Calculated properties

* rearranged form of bare β-Si3N4(0001), recoil ejection of N from the surface, kick 50° from the outward normal at a random open azimuth to the N atom, which has 2 N-Si bonds to the surface and is outermost, 1.50 nm² cell at 0 K: r2SCAN+rVV10 on r2SCAN geometries (remark: not checked against measurements) single-point removal energy of neutral N with no geometry optimization 7.54 eV
* Si(100)(2×1) with Cl–Si–Si–Cl dimers after replacement of Cl by F to a coverage of 1.7 × 10¹⁴ atoms/cm², recoil ejection of F from the surface, F recoil perpendicular to and away from the surface, site 0.44 Å below the outermost atom, 1 F–Si surface bond, cell area 1.18 nm², 0 K: HSE06 on r2SCAN geometries (remark: the same calculation in r2SCAN missed its lab check on differences between elements' cohesive energies) single-point removal energy of neutral F with no geometry optimization 5.64 eV
* amorphous SiO2 (1.4 free OH nm⁻²), recoil ejection of OH from the surface, T = 0 K, supercell area 1.45 nm², outward normal recoil of the whole OH species, with its O atom 0.11 Å deeper than the topmost atom and 1 O–Si bond to the surface: r2SCAN+rVV10 on r2SCAN geometries (remark: not checked against measurements; a learned potential made the glass) frozen-fragment dissociation energy for loss of neutral OH 5.91 eV
* initially clean Cu(111) with 4.6 F atoms added per nm², recoil ejection of F from the surface, outermost F atom with 3 F-Cu bonds to the surface, recoil along the outward surface normal, 0.66 nm² cell, 0 K: PBEsol on r2SCAN geometries (remark: the same calculation in r2SCAN missed its lab check on differences between elements' cohesive energies) single-point removal energy of neutral F with no geometry optimization 4.30 eV
* H-terminated Si0.5Ge0.5(100)-(2×1) (one H per dimer atom) after addition of 0.8 HF per nm², recoil ejection of SiHF from the surface, whole SiHF group kicked along the outward surface normal, 2 Si–Si bonds to the surface, group's Si atom 1.47 Å below the topmost atom, 1.22 nm² cell, 0 K: RPBE on r2SCAN geometries (remark: not checked against measurements) frozen-fragment dissociation energy for loss of neutral SiHF 3.75 eV
* initially clean TiN(100) with 2.8 O atoms added per nm², recoil ejection of O from the surface, PKA: outermost O with 1 O–Ti bond to the surface, direction: outward normal, cell: 0.71 nm², temperature: 0 K: r2SCAN+rVV10 on r2SCAN geometries (remark: not checked against measurements) single-point removal energy of neutral O with no geometry optimization 7.17 eV